Simulation summary

Compound  Space group  System  Method  Result
SiO2  P6_222  (0001) biaxial strain, ε = +3%  MACE-MPA-0+D3(BJ) (machine-learned potential)  strain energy 10.96 meV atom⁻¹; mean in-plane stress (negative in compression) 4.195 GPa
Pd3Ir  Pm-3m  -  SevenNet-l3i5 (machine-learned potential)  G_H 65.20 GPa; Hill-averaged Young's modulus 177.5 GPa; C11 263.0 GPa; C12 187.5 GPa; C44 94.03 GPa; Voigt-Reuss-Hill Poisson ratio ν_VRH 0.361